First-principles data

| Compound | Symmetry | System | Theory | Barrier for electrons from CdTe by HSE06 at the most stable face [eV] | Barrier for holes from CdTe by HSE06 at the most stable face [eV] | Limiting barrier from CdTe by HSE06 [eV] |
|---|---|---|---|---|---|---|
| (110) triclinic B2 O6 Zn3 surface | P-1, No. 2 | against: CdTe | band alignment (HSE06, as a correction to r2SCAN+rVV10) | 1.05 | 2.29 | 1.05 |